DFT results

At the r2SCAN meta-GGA level, monoclinic SiPN3 (Cc) shows a mean atomic volume of 11.2 Å³ per atom.

At the r²SCAN, from the optical spectrum level, rhombohedral Li2Pr2Cu15 (R-3m) shows a Drude plasma frequency of 3.54 eV.

At the r2SCAN meta-GGA level, orthorhombic mercury(II) hydroxide fluoride (P212121) shows a formation enthalpy of -1.14 eV/atom.

According to Meep, on r²SCAN, tetragonal Zr5Co4Ni (P4/mmm) has a wire-grid polarizer extinction ratio at 365 nm of 36.2 dB and a wire-grid polarizer transmittance at 365 nm of 64 %.

At the r²SCAN+rVV10 level, orthorhombic In3Te (Imma) shows a modulus of elasticity in shear of 9 GPa and an E of 24 GPa.

At the r2SCAN meta-GGA level, the (001) surface of orthorhombic holmium chromite (Pnma) shows a surface energy σ of 1.88 J/m2.

According to r2SCAN meta-GGA, CaMg2F6 (P-31m) (temperature: 300) has a c-axis phonon thermal conductivity κph at T = 300 K (Boltzmann transport equation, r²SCAN meta-GGA) of 6.34 W/mK.

According to r2SCAN meta-GGA, orthorhombic NdCrB4 (Pbam) (no spin) has a calculated density of 6.38 g/cm3.

At the r2SCAN meta-GGA level, YCBr (C2/m) shows a relative spread of the superconducting gap over the Fermi surface (r2SCAN, with any SOC correction) of 25 %, a clean-limit λL (r2SCAN, SOC-corrected where applicable) of 71 nm, a ξ0 (clean limit, r2SCAN + any SOC correction) of 87 nm, a product λ⟨ω²⟩ of EPC constant and mean square phonon frequency in r2SCAN, with any SOC correction of 1231 meV² and a logarithmic average phonon frequency ω_log in r2SCAN, including any spin-orbit correction of 21.4 meV.

At the r2SCAN meta-GGA level, Pt3Te2 (R32) shows a net spin moment of 0.00 μB/atom.

According to r2SCAN meta-GGA, Sr2ZnIn3 (Cm) has a mean atomic volume of 28.1 Å³ per atom.

At the HSE06+D3 level, rhombohedral AlGeTe (R-3m) (temperature: 300) shows a BTE-calculated κ_latt in the direction of easiest heat flow at 300 K (DFT-HSE06) of 25.04 W/mK, a directionally averaged lattice thermal conductivity κL of the isotopically pure crystal at 300 K from the HSE06 phonon BTE of 20.05 W/mK, a four-phonon scattering fraction for heat-carrying phonons at 300 K (BTE, HSE06) of 10.2 %, a phonon MFP at 50% of cumulative κL at 300 K from the HSE06 Boltzmann transport equation of 84.2 nm, an a-axis lattice thermal conductivity at 300 K (BTE, HSE06) of 25.04 W/mK and a κph,b (300 K, HSE06 BTE) of 25.04 W/mK.